Calculated properties

With r²SCAN+rVV10 with HSE06 band edges, we obtain for tetragonal NdOCl(001) covered by tetragonal PrOCl(001) (remark: 4f levels left out) a valence band offset ΔE_v (positive if lower in NdOCl) of -0.0869 eV and a conduction band offset ΔE_c (positive if lower in NdOCl) of -0.134 eV.

Calculations on cubic SrMnO3(110) covered by trigonal Si3N4(10-10) with r²SCAN+rVV10 with HSE06 band edges yield a valence band offset ΔE_v (positive if lower in SrMnO3) of 1.05 eV and a conduction band offset ΔE_c (positive if lower in SrMnO3) of 5.25 eV.

With r²SCAN+rVV10 with HSE06 band edges, we obtain for tetragonal CuGaSe2(101) covered by cubic ZnSe(110), lattice match 2 a valence band offset ΔE_v (positive if lower in CuGaSe2) of -0.574 eV and a conduction band offset ΔE_c (positive if lower in CuGaSe2) of 0.404 eV. Experimentally, the interface of ZnSe with CuGaSe2 (chalcopyrite) has a valence band offset of 0.6 eV (in size, XPS).

Calculations on monoclinic HfS3(001) covered by monoclinic ZrS3(001) with r²SCAN+rVV10 with HSE06 band edges yield a valence band offset ΔE_v (positive if lower in HfS3) of -0.0159 eV and a conduction band offset ΔE_c (positive if lower in HfS3) of 0.0124 eV.

Calculations on cubic AlP(110) covered by orthorhombic MoO3(100) with r²SCAN+rVV10 with HSE06 band edges yield a valence band offset ΔE_v (positive if lower in AlP) of -2.02 eV and a conduction band offset ΔE_c (positive if lower in AlP) of -1.09 eV.

With r²SCAN+rVV10 with HSE06 band edges, we obtain for cubic KMgF3(100) covered by cubic CaF2(111) a valence band offset ΔE_v (positive if lower in KMgF3) of -0.416 eV and a conduction band offset ΔE_c (positive if lower in KMgF3) of -0.721 eV.

Calculations on hexagonal GaN(11-20) covered by hexagonal ZnO(11-20), lattice match 2 with r²SCAN+rVV10 with HSE06 band edges yield a valence band offset ΔE_v (positive if lower in GaN) of -0.722 eV and a conduction band offset ΔE_c (positive if lower in GaN) of -1.40 eV. Measurements on the interface of GaN with ZnO find a valence band offset of 0.8 eV (GaN's edge is the higher, (0001) face, after Ar+ sputtering, metallic Ga clusters present) and a conduction band offset of 0.7 eV (GaN's edge is the higher, film, sputtered ZnO, XPS).

Calculations on trigonal SiO2(01-11) covered by orthorhombic ZnO2H2(001) with r²SCAN+rVV10 with HSE06 band edges yield a valence band offset ΔE_v (positive if lower in SiO2) of 1.15 eV and a conduction band offset ΔE_c (positive if lower in SiO2) of -1.79 eV.

With r²SCAN+rVV10 with HSE06 band edges, we obtain for cubic GaAs(110) covered by cubic KBr(110) a valence band offset ΔE_v (positive if lower in GaAs) of -2.47 eV and a conduction band offset ΔE_c (positive if lower in GaAs) of 1.74 eV.

With r²SCAN+rVV10 with HSE06 band edges, we obtain for cubic AlP(100) covered by SiO2(001) [P41212], lattice match 2 a valence band offset ΔE_v (positive if lower in AlP) of -2.69 eV and a conduction band offset ΔE_c (positive if lower in AlP) of 2.60 eV.

Calculations on cubic Gd2Ti2O7(100) covered by tetragonal CaMoO4(001) with r²SCAN+rVV10 with HSE06 band edges (remark: 4f levels left out) yield a valence band offset ΔE_v (positive if lower in Gd2Ti2O7) of 0.429 eV and a conduction band offset ΔE_c (positive if lower in Gd2Ti2O7) of 0.757 eV.

Calculations on I-42d CuGaS2(110) on R-3c LaAlO3(11-20) with r²SCAN+rVV10 with HSE06 band edges yield a valence band offset ΔE_v (positive if lower in LaAlO3) of 2.81 eV and a conduction band offset ΔE_c (positive if lower in LaAlO3) of -0.251 eV.

With r²SCAN+rVV10 with HSE06 band edges, we obtain for Fm-3m SrF2(111) on P63mc CdS(10-10) a valence band offset ΔE_v (positive if lower in CdS) of -3.65 eV and a conduction band offset ΔE_c (positive if lower in CdS) of 3.23 eV.

Calculations on TiO2(100) [P42/mnm] covered by tetragonal ZrSiO4(110), lattice match 2 with r²SCAN+rVV10 with HSE06 band edges yield a valence band offset ΔE_v (positive if lower in TiO2) of -0.695 eV and a conduction band offset ΔE_c (positive if lower in TiO2) of 2.42 eV.

Calculations on monoclinic V2O5(001) covered by trigonal HfS2(0001) with r²SCAN+rVV10 with HSE06 band edges yield a valence band offset ΔE_v (positive if lower in V2O5) of 2.26 eV and a conduction band offset ΔE_c (positive if lower in V2O5) of 1.27 eV.

Calculations on monoclinic BiO2(111) covered by orthorhombic YF3(101) with r²SCAN+rVV10 with HSE06 band edges yield a valence band offset ΔE_v (positive if lower in BiO2) of -2.71 eV and a conduction band offset ΔE_c (positive if lower in BiO2) of 5.29 eV.

With r²SCAN+rVV10 with HSE06 band edges, we obtain for hexagonal MoSe2(0001) covered by orthorhombic OsP2(010) a valence band offset ΔE_v (positive if lower in MoSe2) of -0.657 eV and a conduction band offset ΔE_c (positive if lower in MoSe2) of -0.681 eV.

Calculations on orthorhombic Mg2PN3(100) covered by rhombohedral RbTmS2(10-14) with r²SCAN+rVV10 with HSE06 band edges (remark: 4f levels left out) yield a valence band offset ΔE_v (positive if lower in Mg2PN3) of -0.300 eV and a conduction band offset ΔE_c (positive if lower in Mg2PN3) of -2.27 eV.

Calculations on F-43m ZnS(110) on R-3m RbNdO2(10-14) with r²SCAN+rVV10 with HSE06 band edges (remark: 4f levels left out) yield a valence band offset ΔE_v (positive if lower in RbNdO2) of 0.776 eV and a conduction band offset ΔE_c (positive if lower in RbNdO2) of -0.609 eV.

With r²SCAN+rVV10 with HSE06 band edges, we obtain for tetragonal BiOF(001) covered by tetragonal WO3(001) a valence band offset ΔE_v (positive if lower in BiOF) of -1.46 eV and a conduction band offset ΔE_c (positive if lower in BiOF) of -4.00 eV.

With r²SCAN+rVV10 with HSE06 band edges, we obtain for Pnma CaSnO3(010) on Pnma CaTiO3(010) a valence band offset ΔE_v (positive if lower in CaTiO3) of -0.354 eV and a conduction band offset ΔE_c (positive if lower in CaTiO3) of -0.0728 eV.

With r²SCAN+rVV10 with HSE06 band edges, we obtain for Fm-3m CdO(100) on Fd-3m Y2Ti2O7(100) a valence band offset ΔE_v (positive if lower in Y2Ti2O7) of 0.416 eV and a conduction band offset ΔE_c (positive if lower in Y2Ti2O7) of -3.21 eV.

Calculations on cubic Ge(110) covered by hexagonal Si3N4(10-10) with r²SCAN+rVV10 with HSE06 band edges yield a valence band offset ΔE_v (positive if lower in Ge) of -2.14 eV and a conduction band offset ΔE_c (positive if lower in Ge) of 2.98 eV.

With r²SCAN+rVV10 with HSE06 band edges, we obtain for cubic SiGe(110) covered by hexagonal CuAlO2(10-10) a valence band offset ΔE_v (positive if lower in SiGe) of -1.60 eV and a conduction band offset ΔE_c (positive if lower in SiGe) of 0.896 eV.

Calculations on cubic PbS(100) covered by tetragonal PbClF(001) with r²SCAN+rVV10 with HSE06 band edges yield a valence band offset ΔE_v (positive if lower in PbS) of -3.23 eV and a conduction band offset ΔE_c (positive if lower in PbS) of 0.612 eV.

With r²SCAN+rVV10 with HSE06 band edges, we obtain for orthorhombic CsO(010) covered by cubic ZnTe(111)A, lattice match 2 a valence band offset ΔE_v (positive if lower in CsO) of 0.605 eV and a conduction band offset ΔE_c (positive if lower in CsO) of -0.589 eV.

With r²SCAN+rVV10 with HSE06 band edges, we obtain for orthorhombic Bi2MoO6(120) covered by cubic LaAlO3(110) a valence band offset ΔE_v (positive if lower in Bi2MoO6) of -0.345 eV and a conduction band offset ΔE_c (positive if lower in Bi2MoO6) of 1.48 eV.

With r²SCAN+rVV10 with HSE06 band edges, we obtain for tetragonal BaO2(110) covered by rhombohedral RbLaS2(0001) a valence band offset ΔE_v (positive if lower in BaO2) of 1.50 eV and a conduction band offset ΔE_c (positive if lower in BaO2) of 1.07 eV.

Calculations on monoclinic ScAl3N4(010) [wurtzite (11-20)] covered by cubic Li2O(111) with r²SCAN+rVV10 with HSE06 band edges yield a valence band offset ΔE_v (positive if lower in ScAl3N4) of -0.669 eV and a conduction band offset ΔE_c (positive if lower in ScAl3N4) of 0.958 eV.

With r²SCAN+rVV10 with HSE06 band edges, we obtain for cubic InSb(110) covered by cubic ZnS(110) a valence band offset ΔE_v (positive if lower in InSb) of -1.52 eV and a conduction band offset ΔE_c (positive if lower in InSb) of 1.80 eV.

Calculations on rhombohedral Y6WO12(10-11) covered by cubic CaF2(110), lattice match 2 with r²SCAN+rVV10 with HSE06 band edges yield a valence band offset ΔE_v (positive if lower in Y6WO12) of -3.48 eV and a conduction band offset ΔE_c (positive if lower in Y6WO12) of 1.60 eV.

Calculations on hexagonal CaAgP(10-10) covered by cubic CaS(100) with r²SCAN+rVV10 with HSE06 band edges yield a valence band offset ΔE_v (positive if lower in CaAgP) of -2.94 eV and a conduction band offset ΔE_c (positive if lower in CaAgP) of 0.314 eV.